First-principles data

| compound | space group | system | theory | computed widest gap near the Fermi level [eV] | computed gap between filled and empty levels [eV] |
|---|---|---|---|---|---|
| InAl3O6 | R3 | - | HSE06@PBE | 5.203 | 5.203 |
| Si2N2O | Cmc21, orthorhombic | nitrogen-site sulfur (SN), substitution level 1/12 | optB88-vdW | 2.704 | 0.925 |